Calculated properties

GGA-PBEsol gives orthorhombic Rb$_{4}$O$_{8}$I$_{3}$Cl (Imm2) a directionally averaged hole effective mass (harmonic mean) of 1.033 mₑ and an energy relative to the composition-weighted average of RbO$_{2}$Cl and RbO$_{2}$I in their Cmcm forms of 11.04 meV per atom.